Calculated properties

TiCrCo10 (P1) was studied in OFR2 (remark: doubtful), where its calculated E_gap equals 0.00 eV.
In the lab, bulk Pt3In (Cu3Au type, Pm-3m) shows a band gap of 0 eV (a metal, no gap). Within HISS, a (311)-oriented L12 Pt3In surface (Pm-3m) (7.2 Å thick film) is found to have a calculated E_gap of 0.00 eV.
Experimentally, bulk Ca2SnS4 (orthorhombic) has a band gap of 2.32 eV. a (100)-oriented Ca2SnS4 surface (Pbam) (17.6 Å thick film) was studied in HSE06 hybrid DFT, where its calculated E_gap equals 1.41 eV.
Ti2TaZn6 (P6/mmm) was studied in optPBE-vdW, where its calculated E_gap equals 0.00 eV.
A (100)-oriented film of Fr2SnI4 (≈9-Å-thick layer with the outermost I substituted by Cl, indices in the ordered crystal's lattice basis) was studied in HISS, where its calculated E_gap equals 2.04 eV.
Zr3In2Al (P4/mmm) was studied in DFT (PBEsol), where its calculated E_gap equals 0.00 eV.
a (100)-oriented ZrTiAs surface (I4/mmm) (3.7 Å thick film) was studied in HSE06 hybrid DFT, where its calculated E_gap equals 0.00 eV.
Mn4Si3Ge (R3) was studied in HSE06 hybrid DFT, where its calculated E_gap equals 0.00 eV.
a (110)-oriented Ti2Nb2CN3 surface (P4/mmm) (6.5 Å thick film) was studied in HSE06 hybrid DFT, where its calculated E_gap equals 0.00 eV.
Within HSE06 hybrid DFT, LuGaO3 (R-3c) is found to have a calculated E_gap of 5.60 eV.
A (010)-oriented film of MgPd3P (≈8-Å-thick layer with the outermost Mg substituted by Hg, indices in the ordered crystal's lattice basis) was studied in HSE06 hybrid DFT, where its calculated E_gap equals 0.00 eV.
Within DFT (PBEsol), a (111)-oriented film of TiRh3 (thickness ~13 Å, Ir replacing the outermost Rh atoms) is found to have a calculated E_gap of 0.00 eV.
Within HISS, trigonal Li2ZrF6 is found to have a calculated E_gap of 10.32 eV.
Within HSE06+D3, a sheet of Hf2ZrTiSe8 (P2) (2 layers) is found to have a calculated E_gap of 0.82 eV.
Within HSE06 hybrid DFT, a (11-20)-oriented Pb3SnS3Se surface (R3m) (4.2 Å thick film) is found to have a calculated E_gap of 2.08 eV.
Within HSE06 hybrid DFT, a (10-10)-oriented Cu2Al surface (P-3m1) (7.1 Å thick film) is found to have a calculated E_gap of 0.00 eV.